DFT results

We ran RPBE//rev-vdW-DF2 on the reaction Ru(PhEt)(chd)(g) + 14 O2(g) → Ru(s) + 14 CO2(g) + 9 H2(g) (PhEt: ethylbenzene, chd: 1,3-cyclohexadiene) (remark: this method missed its lab check, putting depositions too far uphill) and found that its electronic energy of reaction is -54.71 eV, its ΔG_rxn (200 °C, each gas at 1 bar) is -60.34 eV, its ΔG_rxn (300 °C, each gas at 1 bar) is -61.26 eV and its ΔG_rxn (400 °C, each gas at 1 bar) is -62.20 eV.
When the reaction Ir(EtCp)(cod)(g) + 39/2 H2(g) → Ir(s) + 15 CH4(g) (cod: 1,5-cyclooctadiene) is calculated with optB88-vdW//rev-vdW-DF2 (remark: this method missed its lab check, putting depositions too far uphill), the electronic energy of reaction is -15.37 eV, the ΔG_rxn (200 °C, each gas at 1 bar) is -10.66 eV, the ΔG_rxn (300 °C, each gas at 1 bar) is -10.25 eV and the ΔG_rxn (400 °C, each gas at 1 bar) is -9.77 eV.
When the reaction Ni(iPr-amd)2(g) + 2 SiH2I2(g) → NiSi2(s) + 2 CH3CH(CH3)NCCH2(g) + 2 CH3CN(g) + C2H2(g) + 4 H2(g) + 4 HI(g) (iPr-amd: N,N'-diisopropylacetamidinate) is calculated with RPBE//rev-vdW-DF2 (remark: this method missed its lab check, putting depositions too far uphill), the electronic energy of reaction is 8.03 eV, the ΔG_rxn (200 °C, each gas at 1 bar) is -0.46 eV, the ΔG_rxn (300 °C, each gas at 1 bar) is -1.92 eV and the ΔG_rxn (400 °C, each gas at 1 bar) is -3.39 eV.
When the reaction Co(acac)3(g) + Al(C2H5)3(g) → CoAl(s) + 15/2 C2H4(g) + 6 CO(g) + 3 H2(g) (acac: acetylacetonate) is calculated with r²SCAN+rVV10//rev-vdW-DF2 (remark: this method missed its lab check, putting depositions too far uphill), the electronic energy of reaction is 14.41 eV, the ΔG_rxn (200 °C, each gas at 1 bar) is 2.51 eV, the ΔG_rxn (300 °C, each gas at 1 bar) is 0.36 eV and the ΔG_rxn (400 °C, each gas at 1 bar) is -1.77 eV.
When the reaction 3 [AlH(CH3)2]2(g) + 1/2 [ScI3]2(g) → Al3Sc(s) + 3 AlI(g) + 3 H2(g) + 12 CH3(g) is calculated with RPBE//rev-vdW-DF2 (remark: this method missed its lab check, putting depositions too far uphill), the electronic energy of reaction is 25.92 eV, the ΔG_rxn (200 °C, each gas at 1 bar) is 15.12 eV, the ΔG_rxn (300 °C, each gas at 1 bar) is 13.16 eV and the ΔG_rxn (400 °C, each gas at 1 bar) is 11.21 eV.
We ran RPBE//rev-vdW-DF2 on Mo deposition via MoCl5(g) + 5/2 Al(CH3)3(g) → Mo(s) + 5/2 Al(CH3)2Cl(g) + 5/2 CH3Cl(g) (remark: this method missed its lab check, putting depositions too far uphill) and found that its electronic energy of reaction is -1.81 eV, its ΔG_rxn (200 °C, each gas at 1 bar) is -2.56 eV, its ΔG_rxn (300 °C, each gas at 1 bar) is -2.73 eV and its ΔG_rxn (400 °C, each gas at 1 bar) is -2.89 eV.
We ran RPBE//rev-vdW-DF2 on the overall reaction Rh(CH2CHCH2)3(g) + (3/2) CH3CH(CH3)OH(g) = Rh(s) + (3/2) CH3C(CH3)O(g) + 3 CH3CHCH2(g) (remark: this method missed its lab check, putting depositions too far uphill) and found that its electronic energy of reaction is -1.50 eV, its ΔG_rxn (200 °C, each gas at 1 bar) is -3.56 eV, its ΔG_rxn (300 °C, each gas at 1 bar) is -3.96 eV and its ΔG_rxn (400 °C, each gas at 1 bar) is -4.35 eV.
We ran RPBE//rev-vdW-DF2 on MoO2Br2(g) + 5 SiH2Cl2(g) → MoSi2(s) + SiBr2(g) + 2 SiO(g) + 10 HCl(g) (remark: this method missed its lab check, putting depositions too far uphill) and found that its electronic energy of reaction is 9.18 eV, its ΔG_rxn (200 °C, each gas at 1 bar) is 4.61 eV, its ΔG_rxn (300 °C, each gas at 1 bar) is 3.71 eV and its ΔG_rxn (400 °C, each gas at 1 bar) is 2.82 eV.
When the reaction NiCp(NO)(g) + 2 Al(CH3)3(g) → NiAl(s) + Al(CH3)2Cp(g) + HCN(g) + CO(g) + 3/2 H2(g) + 2 CH4(g) is calculated with RPBE//rev-vdW-DF2 (remark: this method missed its lab check, putting depositions too far uphill), the electronic energy of reaction is -1.35 eV, the ΔG_rxn (200 °C, each gas at 1 bar) is -3.52 eV, the ΔG_rxn (300 °C, each gas at 1 bar) is -3.90 eV and the ΔG_rxn (400 °C, each gas at 1 bar) is -4.29 eV.
We ran RPBE//rev-vdW-DF2 on the reaction RhCl(CO)2(g) + 4/3 Al(CH3)3(g) → RhAl(s) + 1/3 AlCl3(g) + 2 CO(g) + 4 CH3(g) (remark: this method missed its lab check, putting depositions too far uphill) and found that its electronic energy of reaction is 4.39 eV, its ΔG_rxn (200 °C, each gas at 1 bar) is 1.59 eV, its ΔG_rxn (300 °C, each gas at 1 bar) is 1.09 eV and its ΔG_rxn (400 °C, each gas at 1 bar) is 0.60 eV.
We ran r²SCAN+rVV10//rev-vdW-DF2 on the reaction 7/2 [AlH(CH3)2]2(g) + 1/3 [CuCl]3(g) → CuAl2(s) + 4 Al(CH3)3(g) + Al(CH3)2Cl(g) + 7/2 H2(g) (remark: this method missed its lab check, putting depositions too far uphill) and found that its electronic energy of reaction is 0.53 eV, its ΔG_rxn (200 °C, each gas at 1 bar) is -2.85 eV, its ΔG_rxn (300 °C, each gas at 1 bar) is -3.50 eV and its ΔG_rxn (400 °C, each gas at 1 bar) is -4.15 eV.
When the reaction 3 RhCl(PF3)2(g) + 11/2 SiH4(g) → Rh3Si4(s) + 6 PF3(g) + 3/2 SiCl2(g) + 11 H2(g) is calculated with r²SCAN+rVV10//rev-vdW-DF2 (remark: this method missed its lab check, putting depositions too far uphill), the electronic energy of reaction is -4.68 eV, the ΔG_rxn (200 °C, each gas at 1 bar) is -11.18 eV, the ΔG_rxn (300 °C, each gas at 1 bar) is -12.37 eV and the ΔG_rxn (400 °C, each gas at 1 bar) is -13.58 eV.
We ran optB88-vdW//rev-vdW-DF2 on the reaction 7 AlH3(N(CH3)3)(g) + Ta(CH3)3Cl2(g) → Al3Ta(s) + 3 AlH2(CH3)(g) + AlHCl2(g) + 7 N(CH3)3(g) + 7 H2(g) (remark: this method missed its lab check, putting depositions too far uphill) and found that its electronic energy of reaction is 2.01 eV, its ΔG_rxn (200 °C, each gas at 1 bar) is -4.83 eV, its ΔG_rxn (300 °C, each gas at 1 bar) is -6.13 eV and its ΔG_rxn (400 °C, each gas at 1 bar) is -7.43 eV.
When the reaction Co(acac)3(g) + Si2Cl6(g) + 15/2 H2(g) → CoSi2(s) + 2 CH2CO(g) + 5 C2H4(g) + CO(g) + 6 HCl(g) + 3 H2O(g) (acac: acetylacetonate) is calculated with RPBE//rev-vdW-DF2 (remark: this method missed its lab check, putting depositions too far uphill), the electronic energy of reaction is 6.36 eV, the ΔG_rxn (200 °C, each gas at 1 bar) is -0.08 eV, the ΔG_rxn (300 °C, each gas at 1 bar) is -1.42 eV and the ΔG_rxn (400 °C, each gas at 1 bar) is -2.73 eV.
When the reaction 1/2 [Cu(Me-amd)]2(g) + 8/3 [AlH(CH3)2]2(g) → CuAl(s) + 1/3 Al(Me-amd)(CH3)2(g) + 2/3 AlH2(Me-amd)(g) + 10/3 Al(CH3)3(g) + 2 H2(g) (Me-amd: N,N'-dimethylacetamidinate) is calculated with r²SCAN+rVV10//rev-vdW-DF2 (remark: this method missed its lab check, putting depositions too far uphill), the electronic energy of reaction is -0.10 eV, the ΔG_rxn (200 °C, each gas at 1 bar) is -2.64 eV, the ΔG_rxn (300 °C, each gas at 1 bar) is -3.12 eV and the ΔG_rxn (400 °C, each gas at 1 bar) is -3.60 eV.
When the reaction 32 Mo(s) + Mo(acac)3(g) → 15 Mo2C(s) + 3 MoO2(s) + 21/2 H2(g) (acac: acetylacetonate) is calculated with optB88-vdW//rev-vdW-DF2 (remark: this method missed its lab check, putting depositions too far uphill), the electronic energy of reaction is -12.51 eV, the ΔG_rxn (200 °C, each gas at 1 bar) is -19.76 eV, the ΔG_rxn (300 °C, each gas at 1 bar) is -20.69 eV and the ΔG_rxn (400 °C, each gas at 1 bar) is -21.67 eV.
When the reaction IrCp(CO)2(g) + SiHCl3(g) + 3/2 H2(g) → IrSi(s) + CpH(g) + 2 CO(g) + 3 HCl(g) is calculated with r²SCAN+rVV10//rev-vdW-DF2 (remark: this method missed its lab check, putting depositions too far uphill), the electronic energy of reaction is 2.20 eV, the ΔG_rxn (200 °C, each gas at 1 bar) is 0.39 eV, the ΔG_rxn (300 °C, each gas at 1 bar) is 0.03 eV and the ΔG_rxn (400 °C, each gas at 1 bar) is -0.33 eV.
We ran optB88-vdW//rev-vdW-DF2 on the reaction RhF6(g) + 5 SiH2I2(g) → RhSi(s) + 3/2 SiF4(g) + 5/2 SiI4(g) + 5 H2(g) (remark: this method missed its lab check, putting depositions too far uphill) and found that its electronic energy of reaction is -16.62 eV, its ΔG_rxn (200 °C, each gas at 1 bar) is -17.78 eV, its ΔG_rxn (300 °C, each gas at 1 bar) is -18.00 eV and its ΔG_rxn (400 °C, each gas at 1 bar) is -18.22 eV.
We ran r²SCAN+rVV10//rev-vdW-DF2 on the reaction W(C6H6)2(gas) + 2 SiH3N(CH3)2(gas) ⟶ WSi2(solid) + 2 CH3NCH2(gas) + 6 C2H2(gas) + 4 H2(gas) (remark: this method missed its lab check, putting depositions too far uphill) and found that its electronic energy of reaction is 14.23 eV, its ΔG_rxn (200 °C, each gas at 1 bar) is 6.76 eV, its ΔG_rxn (300 °C, each gas at 1 bar) is 5.41 eV and its ΔG_rxn (400 °C, each gas at 1 bar) is 4.04 eV.
We ran optB88-vdW//rev-vdW-DF2 on the reaction Ru(C2H5)Cp(CO)2(g) → Ru(s) + 11/2 C(s) + CO2(g) + 5/2 CH4(g) (remark: this method missed its lab check, putting depositions too far uphill) and found that its electronic energy of reaction is -3.78 eV, its ΔG_rxn (200 °C, each gas at 1 bar) is -5.14 eV, its ΔG_rxn (300 °C, each gas at 1 bar) is -5.40 eV and its ΔG_rxn (400 °C, each gas at 1 bar) is -5.64 eV.
We ran RPBE//rev-vdW-DF2 on the reaction Mo3Si(s) + MoO2Cl2(g) → MoCl2(s) + SiO2(s) + 3 Mo(s) (remark: this method missed its lab check, putting depositions too far uphill) and found that its electronic energy of reaction is -2.01 eV, its ΔG_rxn (200 °C, each gas at 1 bar) is -0.79 eV, its ΔG_rxn (300 °C, each gas at 1 bar) is -0.56 eV and its ΔG_rxn (400 °C, each gas at 1 bar) is -0.33 eV.
We ran r²SCAN+rVV10//rev-vdW-DF2 on the reaction RuF5(g) + 9/2 SiHCl3(g) → RuSi(s) + 9/4 SiCl4(g) + 5/4 SiF4(g) + 9/2 HCl(g) (remark: this method missed its lab check, putting depositions too far uphill) and found that its electronic energy of reaction is -8.53 eV, its ΔG_rxn (200 °C, each gas at 1 bar) is -9.66 eV, its ΔG_rxn (300 °C, each gas at 1 bar) is -9.88 eV and its ΔG_rxn (400 °C, each gas at 1 bar) is -10.10 eV.
We ran rev-vdW-DF2 on the reaction [RuCl2(CO)3]2(g) + 5/2 Si2H6(g) → Ru2Si3(s) + 2 SiCl2(g) + 6 CO(g) + 15/2 H2(g) (remark: this method missed its lab check, putting depositions too far uphill) and found that its electronic energy of reaction is 2.05 eV, its ΔG_rxn (200 °C, each gas at 1 bar) is -6.09 eV, its ΔG_rxn (300 °C, each gas at 1 bar) is -7.62 eV and its ΔG_rxn (400 °C, each gas at 1 bar) is -9.15 eV.
When the gas-to-solid reaction forming one PtSi(s) from Pt(PF3)4(g) and 1/3 Si3H8(g), with 4 PF3(g) and 4/3 H2(g) as by-products is calculated with optB88-vdW//rev-vdW-DF2 (remark: this method missed its lab check, putting depositions too far uphill), the electronic energy of reaction is 0.19 eV, the ΔG_rxn (200 °C, each gas at 1 bar) is -2.84 eV, the ΔG_rxn (300 °C, each gas at 1 bar) is -3.40 eV and the ΔG_rxn (400 °C, each gas at 1 bar) is -3.96 eV.